Simulation summary

[HSE06] elemental silicon-I, In_Si, charge 0, spin 1/2, about Cs symmetry, nucleus: Si with 4 Si at 2.35 to 2.36 Å, 3.72 Å from the atom with the most spin (remark: the cell is far too small for this state; the isotropic part lacks core polarization): smallest-magnitude principal value of the ²⁹Si hyperfine tensor = -0.79 MHz, ²⁹Si hyperfine parameter A2 (principal values ordered by magnitude) = -1.00 MHz, largest-magnitude principal value of the ²⁹Si hyperfine tensor = -13.4 MHz
[ωB97X-D3(BJ)] gaseous Ta((CH3)3CN)(CH3NCH2)(N(CH3)2)2: permanent electric dipole moment (μ) = 0.86 D
[optB86b-vdW on r²SCAN geometries] tetragonal dititanium nitride (Ti2N) [P42/mnm], vacancy-mediated migration of Li, at a Ti lattice site with a paired Ti vacancy, rich limits bounded by the pure elements or by spontaneously forming vacancies, no competing compounds included (remark: the same calculation in r2SCAN missed its lab check; diffusion in real samples may be far faster): activation energy of diffusion with equilibrium vacancies, Ti-rich = 5.89 eV, activation energy of diffusion with equilibrium vacancies, N-rich = 3.71 eV
[LAK on r²SCAN geometries] amorphous In-Ga-Zn-O (In:Ga:Zn = 2:1:1), Ga atom (bonded to 4 O; to 5 O without the defect; 2.37 Å from the defect) at an O vacancy (charge 0; the missing O was bonded to 3 In and 1 Ga; nearest metals In at 1.5 Å, In at 1.9 Å, Ga at 2.4 Å, In at 2.8 Å and Zn at 3.2 Å) (remark: such values missed their lab check; a learned potential made the glass; includes a lasting rearrangement of the glass): C_Q(⁷¹Ga) = 18.9 MHz
[r2SCAN] zinc-blende-type ZnO alloyed with Na and Sc at cation fractions of 4.17% and 4.17%, respectively, stress-free, Zn44Na2Sc2O48 SQS supercell, one configuration (remark: not checked against measurements): a = 4.581 Å
[LC-ωPBE-D3(BJ)/SMD//B3LYP-D4] aqueous-phase hydrolysis of the Si-O linkage by H3O⁺ in the Si(OSiH3)(CH3)2-OSiH3 cluster representing a low-κ organosilicate dielectric, 3 added explicit waters, c(etchant) = 1 mol/L, along the associative path (remark: this method missed its lab check; the change with temperature is unreliable; probably too high, as the hydronium must stay beside the bond): base-10 logarithm of the per-bond Eyring rate in s⁻¹ at 80 °C and an etchant concentration of 1 mol L⁻¹ = -1.6, base-10 logarithm of the per-bond Eyring rate in s⁻¹ at 160 °C and an etchant concentration of 1 mol L⁻¹ = -0.6
[RPA@PBEsol//r²SCAN+rVV10] NH3 on bare beta-Ga2O3(010), molecularly adsorbed at 0.73 per nm² (remark: the surface is metastable, as it has a lower form): E_slab+ads − E_slab − E_ads,free = -1.84 eV
[r²SCAN+rVV10//rev-vdW-DF2] surface reaction SiF3I_ads → SiF3_ads + I_ads on CoSi(100), Co/Si termination (remark: not checked against measurements; the slab's lower magnetic state isn't used): ΔE of reaction with adsorbates at infinite separation = -1.36 eV